First-principles data

Task: estimate the r2SCAN meta-GGA result for FeCu₂Al₄ (space group R-3m).
Answer: formation enthalpy -0.26 eV/atom